Task: estimate the DFT-HSE06 result for a carbon interstitial adjacent to arsenic at a substitutional site in silicon-I (charge 0, spin 1/2, about Cs symmetry, nucleus: Si with 3 Si at 2.31 to 2.37 Å and 1 As at 2.34 Å, 3.36 Å from the atom with the most spin, mean of 2 alike) (remark: sensitive to the k-mesh; the isotropic part lacks core polarization).
Answer: isotropic part of the ²⁹Si hyperfine tensor -33.3 MHz and A$_{dip}$(²⁹Si) (A∥ = A$_{iso}$ + 2A_dip) -5.50 MHz